Computed values

## Cd4HgTe2Se3 (Cm, no. 8), +1.5% biaxial strain in the (100) plane
r2SCAN meta-GGA results
energy relative to the unstrained cell: 2.976 meV/atom
mean in-plane stress, positive in tension: 1.087 GPa

## CdO (Fm-3m), +1% biaxial strain in the (110) plane
PET-MAD-S 1.6 (machine-learned potential) results
energy relative to the unstrained cell: 1.769 meV/atom
mean in-plane stress, positive in tension: 2.166 GPa

## zirconium titanium sulfide (ZrTiS4) (P2/m, no. 10), -1.5% biaxial strain in the (100) plane
r2SCAN+D3(BJ) results
energy relative to the unstrained cell: 5.697 meV/atom
mean in-plane stress, positive in tension: -2.815 GPa

## Ag2Al2S3Te (C2, no. 5), +1.6% uniaxial strain along [001], other dimensions held
MS-PBEl results
energy relative to the unstrained cell: 1.241 meV/atom
uniaxial stress, positive in tension: 1.112 GPa

## magnetite (Fe3O4) (Fd-3m), +2% uniaxial strain along [110]
MACE-MPA-0 (machine-learned potential) results
energy relative to the unstrained cell: -4.334 meV/atom
uniaxial stress, positive in tension: 2.199 GPa

## Ti-Sn compound Ti2Sn (P63/mmc, no. 194), +3% uniaxial strain along [11-20], other dimensions held
HSE06 hybrid DFT results
energy relative to the unstrained cell: 11.47 meV/atom
uniaxial stress, positive in tension: 6.639 GPa

## potassium silver mercury sulfide (KAgHgS2) (C2/m, no. 12), +1.5% biaxial strain in the (010) plane
SevenNet-l3i5 (machine-learned potential) results
energy relative to the unstrained cell: 1.315 meV/atom
mean in-plane stress, positive in tension: 0.479 GPa

## MgGa2SSe3 (P1, no. 1), +2% uniaxial strain along [001], other dimensions held
r2SCAN meta-GGA results
energy relative to the unstrained cell: 2.191 meV/atom
uniaxial stress, positive in tension: 1.532 GPa

## HfS2Br2 (C2/m, no. 12), +4.5% biaxial strain in the (001) plane
PET-OMat-S+D3(BJ) (machine-learned potential) results
energy relative to the unstrained cell: 26.72 meV/atom
mean in-plane stress, positive in tension: 3.528 GPa

## barium strontium cobalt oxide (BaSrCo4O8) (P-3, no. 147), -1.5% uniaxial strain along [0001]
MACE-MPA-0 (machine-learned potential) results
energy relative to the unstrained cell: 1.074 meV/atom
uniaxial stress, positive in tension: -1.529 GPa

## 2H-SrNiO3, +1.5% uniaxial strain along [1-100]
DFT (PBEsol) results
energy relative to the unstrained cell: 1.269 meV/atom
uniaxial stress, positive in tension: 2.294 GPa

## Pt7Pd (Fm-3m), +2.25% biaxial strain in the (001) plane, other dimensions held
EAM (force field) results
energy relative to the unstrained cell: 25.85 meV/atom
mean in-plane stress, positive in tension: 11.29 GPa